Calculated properties

[r²SCAN] Mn3Si [Pm-3n] (remark: the magnetic order is undecided): maximum local moment m_max = 2.92 Bohr magnetons, saturation magnetization = 0.00 T, magnitude of the spin polarization at the Fermi level = 0.00 %, energy advantage of parallel spin alignment over the best alternative arrangement = -180 meV per magnetic atom; vs experimental value: Mn3Si (DO3, Fm-3m): ordered moment = 0.19 μB (for Mn, A,C site)
[r2SCAN+rVV10] Zn5Te4Se [I-4]: shear modulus G = 26 GPa, elastic modulus (E) = 67 GPa
[r2SCAN+rVV10] CaIn2Ni(130) surface [Cmcm, orthorhombic], nonmagnetic calculation: surface energy σ = 1.04 J m-2
[HSE06] LiNi3O4 [C2/m, monoclinic]: volume = 8.8 Å^3/atom
[r²SCAN] kesterite Cu2MgSe4Sn, element: Cu: average Cu 2p3/2 screening shift = 0.91 eV
[DD-r2SCANH with spin-orbit coupling] GaO3Si [P-31m, trigonal]: calculated E_g = 7.03 eV
[Boltzmann equation in r2SCAN+rVV10, with Cd's mass set to 65.4] ordered CdTe0.25Se0.75 [R3m, rhombohedral], temperature: 300, mass of: Cd, mass: 65.4: share of κ_lat due to interband phonon tunnelling at 300 K (r2SCAN, Boltzmann equation, mass substitution on one element) = 4.00 %, relative weight of four-phonon processes in the scattering of heat-conducting phonons at 300 K after changing the mass of one atomic species (r2SCAN Boltzmann transport) = 31.0 %, Λ_50 at 300 K (phonon BTE, r2SCAN, mass of one element changed) = 62.0 nm, a-axis lattice thermal conductivity κ_lat at 300 K with mass substitution on one element (r2SCAN, phonon BTE) = 4.24 W/m-K, r2SCAN lattice thermal conductivity κ_lat in the b direction at 300 K from the Boltzmann transport equation with one element's mass altered = 4.24 W/m-K, c-axis lattice thermal conductivity at 300 K from the Boltzmann transport equation in r2SCAN with the atomic mass of one element altered = 3.52 W/m-K
[strained cells' levels (r2SCAN, without spin-orbit coupling)] Bi2SSe2 [R-3m, rhombohedral]: deformation potential Ξ of the conduction band = 4.5 eV
[r²SCAN] AuSeY2 [R-3m, rhombohedral]: calculated E_g = 0.00 eV
[r²SCAN] Au3Cd5Rb(100) surface [Cmcm, orthorhombic]: surface energy σ = 0.57 J m-2
[r²SCAN] As2Cu2Sr [I4/mmm, tetragonal]: formation energy per atom = -0.60 eV per atom
[r²SCAN] NiY2 [Pnma, orthorhombic]: total magnetic moment per atom = 0.00 μ_B/atom